First-principles data

* (001) surface of antipolar orthorhombic (Pbca) Hf0.5Zr0.5O2, long axis a, with water at a chemical potential of -1.5 eV from a free molecule's energy at 0 K, lowest termination found: r2SCAN+rVV10 (remark: not checked against measurements) water coverage 3.8 H2O per nm²
* (101) face of HfO₂ in the polar o-phase (Pca2_1), polar axis c, with water at a chemical potential of -1.5 eV from a free molecule's energy at 0 K, lowest termination found, mean of both sides, with H⁺ taken off on the polarization's positive face and H⁺ added on its negative one: r2SCAN+rVV10 (remark: not checked against measurements) water coverage 5.5 H2O per nm²
* exposed (111) plane of monoclinic ZrO₂ (P21/c), with water at a chemical potential of -1.0 eV from a free molecule's energy at 0 K, lowest termination found: r2SCAN+rVV10 (remark: not checked against measurements) water coverage 6.1 H2O per nm²